Calculated properties

r2SCAN+rVV10 predicts that WOBr2I2 in P-1 (P-1 order with 71% unlike pairs) has an effective mass of electrons of 0.44 m0. WC gives ZnAlPSe in R3m (remark: doubtful) an effective mass of electrons of 0.35 m0. r2SCAN+rVV10 predicts that BaB2O3F2 in P31m has an effective mass of electrons of 1.42 m0. rVV10 gives C10H14O4Pt in P-1 (remark: doubtful) an effective mass of electrons of 2.80 m0. GGA-PBEsol gives Li2HgSiSeTe3 in P1 an effective mass of electrons of 0.22 m0. LDA predicts that SiC in P3m1 (+2.25% shear strain between [11-20] and [0001]) has an effective mass of electrons of 0.35 m0. As measured, unstrained SiC (phase not stated) has an electron mass of 0.6 m_e. MVS predicts that PtS2 in P63mc (on the lattice of PbS2) has an effective mass of electrons of 0.46 m0. mTASK predicts that C6H4S4 in P21/c (at 6 GPa) has an effective mass of electrons of 0.87 m0.